Compound & Case & Method & min. C-Mo interatomic distance, d_min [Å] & Bader charge on the carbon solute [e] & Volume of the Voronoi polyhedron around the C solute [Å³] \\
\hline
interstitial C impurity at the asymmetric Σ75 grain boundary (3 -4 0)/(2 -11 10) of bcc Mo, misorientation angle 52.2° & site ranked 133 of 140 from the most stable by a learned potential, 0.67 solute atoms per nm² & DFT-r2SCAN & 1.94 & -1.54 & 9.3 \\